Simulation summary

Within r2SCAN-L, Sb substituting for Hg in HgTe [F-43m] (6.25% Sb) is found to have a real part of the complex refractive index at 193 nm of 1.396 and a k (193 nm) of 2.061. Within GGA-PBEsol, Na3PS4 (sodium thiophosphate) [Pmn2_1] (remark: doubtful: two programs disagree under PBEsol) is found to have a real part of the complex refractive index at 193 nm of 2.045. Within r²SCAN, RuPt7Al8 [Pm-3m] is found to have a real part of the complex refractive index at 193 nm of 2.293 and a k (193 nm) of 1.596. W4Ta7Mo5 [P-43m] was studied in optB88-vdW (remark: doubtful), where its real part of the complex refractive index at 193 nm equals 0.905.